Computed values

C1 P2 Sr2 Y2 (space group I4/mmm)
functional: r2SCAN+rVV10
ΔE$_{f}$: -1.1 eV atom⁻¹

RbSrSnNbO6 (space group F-43m)
functional: r²SCAN
crystal density: 5.99 g/cc
energy relative to the most stable decomposition products: 36 meV atom⁻¹
atomisation energy per atom: 5.49 eV atom⁻¹

Mn3 Zn1 (space group P4/mmm)
functional: r²SCAN
crystal density: 6.57 g/cc
energy relative to the most stable decomposition products: 37 meV atom⁻¹
atomisation energy per atom: 2.82 eV atom⁻¹
total density of states (TDOS) at E$_{F}$: 0.53 per eV per atom

Co1 Cu1 (space group P$\bar{3}$m1)
functional: GGA-PBEsol
ΔE$_{f}$: 0.1 eV atom⁻¹

Ga3 Y2 (space group Immm)
functional: r²SCAN
crystal density: 5.95 g/cc
energy relative to the most stable decomposition products: 105 meV atom⁻¹
atomisation energy per atom: 4.02 eV atom⁻¹
total density of states (TDOS) at E$_{F}$: 0.57 per eV per atom

Pb1 Se2 Sr2 Te1 (space group I4/mmm)
functional: r2SCAN+rVV10
bulk modulus B: 46 GPa

H12 Mg3 Rh2 (space group R3)
functional: r²SCAN
net magnetization: 0.0 μB per atom

Mn8 Si1 (space group Fmm2)
functional: r²SCAN
cell volume per atom: 13 A^3/atom

Cu3 Hg1 S8 (001) surface (space group C2/m)
functional: r2SCAN+rVV10
surface energy γ: 0.5 J/m2

Ge5 Pt3 (space group Pmn2$_{1}$)
functional: r²SCAN
net magnetization: 0.0 μB per atom

tetragonal silver indium sulfide (101) surface
functional: r2SCAN+rVV10
surface energy γ: 0.6 J/m2

Cu7 Lu1 O12 (space group Im$\bar{3}$)
functional: r2SCAN+U
theoretical band gap volume deformation potential: -1.48 eV
bandgap shift per unit pressure: 7.1 meV per GPa
theoretical volume deformation potential of the minimum direct band gap: -2.08 eV
relative change in magnetic moments Δm/m at ΔV/V = +1%: 0.05 %